Simulation summary

Pb2SeTe (010) surface (No. 12), t_film = 4.4 Å
functional: DFT-LDA
remark: doubtful: it includes the strain energy of another functional's geometry
surface energy: 0.33 J m-2

Fe2CoPtNi2 (P4mm), (110) surface, 7.3 Å film
functional: HISS
mean density of states in a window of roughly ±0.2 eV centred on EF: 0.185 states/eV per atom
spin polarization near the Fermi level: 33.87 %
maximum site-projected spin moment: 3.358 Bohr magnetons

ZnPd2Mg6 (11-20) surface (No. 164), t_film = 9.2 Å
functional: r2SCAN+SOC
remark: doubtful: it includes the strain energy of another functional's geometry
surface energy: 0.90 J m-2

BaNiO3 (P63mc)
functional: GW (G0W0@r2SCAN)
calculated largest gap near EF: 2.909 eV
calculated energy gap between occupied and unoccupied states: 2.909 eV

Ba3NbSn2O9 (P-3m1)
functional: DFT (r2SCAN)
ΔHf: -2.68 eV per atom

LaPt2B2C (I4/mmm), N substituting for C, 1 in 5
functional: DFT (PBEsol)
mean density of states in a window of roughly ±0.4 eV centred on EF: 0.367 states/eV per atom

SnGe4Se3Te2 (Cm), neutral Te-on-Ge antisite (site 4 of 4), 30-atom cell, from the pure elements
functional: OFR2
remark: doubtful: it includes the strain energy of another functional's geometry
formation enthalpy: 1.26 eV

Sn7Ti10 (No. 162)
functional: PET-OMAD-S (machine-learned potential)
B0: 104 GPa

HfTi2CN2 (No. 164)
functional: DFT (r2SCAN)
mean density of states in a window of roughly ±0.4 eV centred on EF: 0.328 states/eV per atom

Co2TeO3Cl2 (P21/m), sheet, 2 layers
functional: r2SCAN+rVV10
mean NN distance: 2.027 Å
z_max − z_min of the atomic positions: 16.62 Å
average spacing between adjacent layers: 8.207 Å

ZnSnO2 (001) surface (No. 2), t_film = 22.2 Å
functional: DFT (r2SCAN)
EA: 3.56 eV

Ba3Sc4O9 (R-3m)
functional: r2SCAN+D3(BJ)-ATM
ΔHf: -3.58 eV per atom

NaO (No. 12)
functional: TASK
calculated bandgap: 3.93 eV

Al2Zn2Ca (110) surface (No. 129), t_film = 6.2 Å
functional: DFT-LDA
calculated bandgap: 0.00 eV

Pt3TiSi6 (11-20) surface (No. 156), t_film = 7.6 Å
functional: hybrid DFT (HSE06)
mean density of states in a window of roughly ±0.2 eV centred on EF: 0.307 states/eV per atom

Zn2Cd3Se5 (No. 8)
functional: DFT (PBEsol)
B0: 56 GPa